Computed values

amorphous InGaZnO4 of low density (5.24 g/cm³), In atom (neighbours O at 2.01, 2.08, 2.09 and 2.11 Å; nearest metal Zn at 3.02 Å; 3.68 Å from the defect) at interstitial H (charge 0; as H on metal; nearest metals Zn at 1.8 Å, Ga at 3.1 Å, Zn at 3.2 Å, In at 3.2 Å and In at 3.3 Å) / r²SCAN (remark: a learned potential made the glass; this form is never the stable one in HSE06) / s-orbital spin population in the atom's PAW sphere 0.000 electrons / p-electron spin moment of the atom within its PAW sphere 0.000 electrons / d contribution to the atomic spin moment inside the PAW sphere 0.000 electrons